At the r²SCAN level, an O atom (bonded to 3 Zn; 3.07 Å from the defect) at interstitial H (charge -1; as H on metal; nearest metals Zn at 1.7 Å, Zn at 1.8 Å, Zn at 2.7 Å, Zn at 3.0 Å and Zn at 3.3 Å) in amorphous Ga-Zn oxide (Ga:Zn = 1:2) (remark: such values missed their lab check; a learned potential made the glass; usually not the lowest form at this charge; includes a lasting rearrangement of the glass) shows a ¹⁷O C_Q of 5.02 MHz and an asymmetry parameter η of the electric field gradient tensor of 0.08.